First-principles data

Crystal, Symmetry, Case, Method, Remark, Result
NiCu, -, "(100) film, about 8 Å thick ({111} on the underlying cubic axes), with Fe for the outermost Cu", WC, -, spin polarisation near the Fermi level -66.24 %
Fe4N, No. 221, "N-site O (O_N), x_O = 25%", PBEsol, doubtful, spin polarisation near the Fermi level -44.70 %
MnS2, No. 227, "Mn-site Cr (Cr_Mn), x_Cr = 12.5%", PBE, "doubtful: the average over energy may be far from the value at the Fermi level itself, and can even change the other way", spin polarisation near the Fermi level 16.77 %
(110) Fe2Co2PtNi surface, No. 123, thickness t = 4.1 Å, PBE, doubtful, spin polarisation near the Fermi level -49.98 %
post-perovskite CaIrO3, -, -, PBEsol, doubtful, spin polarisation near the Fermi level -7.94 %; largest spin moment on one atom 0.267 μB
Fe2Co3Ni3, Pmmm, -, PBE, -, spin polarisation near the Fermi level -47.17 %; largest spin moment on one atom 2.709 μB
(110) D03 Mn3Si surface, -, thickness t = 7.9 Å, PBEsol, -, spin polarisation near the Fermi level 12.26 %
MoMn2Si, No. 225, "neutral vacancy on the Si sublattice (V_Si), 32 atoms per supercell", PBEsol, "doubtful: the average over energy may be far from the value at the Fermi level itself, and can even change the other way", spin polarisation near the Fermi level -27.89 %
Co3Ni3Sb2, No. 99, "Ni-site Cu (Cu_Ni) (next to 4 Co, 4 Ni and 4 Sb), x_Cu = 16.7%", PBEsol, "doubtful: the average over energy may be far from the value at the Fermi level itself, and can even change the other way", spin polarisation near the Fermi level -11.84 %
Cu, -, "substitutional Co impurity (Co_Cu), sublattice concentration 1/27", PBEsol, doubtful, spin polarisation near the Fermi level -21.40 %; net spin moment of the cell 0.616 μB; largest spin moment on one atom 0.708 μB
TaIrO4, No. 31, "Ta-site vanadium, sublattice concentration 1/4", PBEsol, -, spin polarisation near the Fermi level 20.65 %
2H-BaCoO3, P63/mmc, "Sr substituting for Ba, 25% Sr", LDA, -, spin polarisation near the Fermi level -66.59 %; net spin moment of the cell 3.99 μB; largest spin moment on one atom 0.787 μB
HfTa2Si6, -, "(001) film, about 13 Å thick ({0001} on the underlying hexagonal axes), with V for the outermost Si", PBEsol, -, spin polarisation near the Fermi level -11.74 %; largest spin moment on one atom 0.741 μB
MoVSeTe3, No. 156, "Te-site P (P_Te) (site 1 of 3), sublattice concentration 1/12", r²SCAN+D3(BJ), -, spin polarisation near the Fermi level 21.63 %; net spin moment of the cell 4.123 μB; largest spin moment on one atom 1.231 μB
CsFeSe2, Immm, "neutral Cs vacancy, 32-atom cell", PBE, "doubtful: the average over energy may be far from the value at the Fermi level itself, and can even change the other way", spin polarisation near the Fermi level 44.39 %
(0001) Ce2O3 surface, No. 164, thickness t = 11.9 Å, PBEsol, -, spin polarisation near the Fermi level 97.65 %; largest spin moment on one atom 0.913 μB
MnNiP, No. 189, -, LDA, "doubtful: the average over energy may be far from the value at the Fermi level itself, and can even change the other way", spin polarisation near the Fermi level -43.27 %
(11-20) NiFe surface, No. 187, thickness t = 7.4 Å, PBE, doubtful, spin polarisation near the Fermi level -70.51 %
(110) CoAgAl2 surface, No. 123, thickness t = 4.1 Å, LDA, doubtful, spin polarisation near the Fermi level -14.71 %
PrAu2Al2, P4/nmm, -, PBEsol, -, spin polarisation near the Fermi level 77.04 %; largest spin moment on one atom 2.020 μB
AlVSe2Te2, Pm, "sheet, 1 layer", vdW-DF-C09, doubtful, spin polarisation near the Fermi level 52.37 %
Mn4Si3Ge, No. 146, -, PBEsol, "doubtful: the average over energy may be far from the value at the Fermi level itself, and can even change the other way", spin polarisation near the Fermi level -21.16 %
full-Heusler Co2MnSi, -, "Si-site Hg (Hg_Si), sublattice concentration 1/8", PW91, "doubtful: the average over energy may be far from the value at the Fermi level itself, and can even change the other way", spin polarisation near the Fermi level 53.46 %
(010) MnFeCo2 surface, No. 71, thickness t = 8.1 Å, PBE, -, spin polarisation near the Fermi level -43.77 %; largest spin moment on one atom 3.390 μB